Crystal  Symmetry  System  Theory  Remark  Result
Al2GeS  I-42d, No. 122  (110) slab, 9.9 Å slab  HSE  -  computed smallest valence-to-conduction band gap at the same k-point 1.105 eV
HfTiSi  Pnma  -  r²SCAN+SOC  -  near-Fermi-level density of states (DOS, window half-width ≈ 0.4 eV) 0.847 states/eV per atom
HfCuGaAl  Pmmm  neutral Cu-on-Ga antisite, 32-atom cell  HSEsol  -  near-Fermi-level density of states (DOS, window half-width ≈ 0.4 eV) 0.305 states/eV per atom
Sn3AgAu3  R-3, No. 148  (10-11) slab, 12.9 Å slab  HSE  -  electron work function 4.33 eV
La6RhZn2  P-62m  neutral Zn interstitial, 27-atom cell  GGA-PBEsol  -  near-Fermi-level density of states (DOS, window half-width ≈ 0.4 eV) 1.114 states/eV per atom
Ir7SbSi10  P1  far pair  GGA-PBEsol  doubtful: the reference from which the result counts may be unsound  pair binding energy (negative = bound) -0.421 eV
Ni5Pd  P-62m, No. 189  (10-10) slab, 7.5 Å slab  PBEsol+DMFT  -  computed bandgap energy 0.00 eV
W4TaSi10  I4/mmm, No. 139  Re-for-W substitution (site 1 of 2), 12.5% Re-doped  r²SCAN  -  near-Fermi-level density of states (DOS, window half-width ≈ 0.4 eV) 0.150 states/eV per atom